{"compound": "Bi2SiS5", "space_group": "No. 14", "method": "r2SCAN+rVV10", "density ρ [g/cc]": 4.78, "cohesion energy [eV per atom]": 3.69}
{"compound": "magnesite (magnesium carbonate)", "method": "r2SCAN", "bulk elastic modulus [GPa]": 117, "measured": "bulk modulus 114 GPa (magnesite)"}
{"compound": "Ag2BiIO6", "space_group": "No. 146", "method": "AFQMC on the volume (with the RPA's size correction)", "V0 (AFQMC) [A^3/atom]": 14.27, "AFQMC volume correction [%]": 4.3}
{"compound": "strontium magnesium oxide SrMg2O3", "space_group": "No. 71", "method": "r2SCAN", "net spin moment [μB/atom]": 0.00}
{"compound": "iron germanide Fe3Ge2", "space_group": "No. 166", "method": "r2SCAN", "modulus of elasticity in shear [GPa]": 66, "elastic modulus [GPa]": 169}
{"compound": "barium nickel oxide Ba2NiO4", "space_group": "No. 139", "method": "r2SCAN", "volume [A^3/atom]": 14.6}
{"compound": "calcium scandium oxide CaScO2", "space_group": "No. 166", "system": "(10-17) face", "method": "r2SCAN", "surface energy [J m⁻²]": 0.84}
{"compound": "MoSbS4", "space_group": "No. 2", "method": "r2SCAN+rVV10", "calculated minimum direct band gap [eV]": 0.97}
{"compound": "hafnium nickel silicide Hf2Ni3Si4", "space_group": "No. 64", "method": "r2SCAN", "ΔEf [eV per atom]": -0.76}
{"compound": "Be2AsN3", "space_group": "No. 36", "method": "r2SCAN+rVV10", "net spin moment [μB/atom]": 0.00}
{"compound": "niobium nickel carbide NbNiC", "space_group": "No. 123", "method": "PBEsol", "modulus of elasticity in shear [GPa]": 145, "elastic modulus [GPa]": 367}
{"compound": "Cr2CAs", "space_group": "No. 166", "method": "r2SCAN", "ΔEf [eV per atom]": -0.09}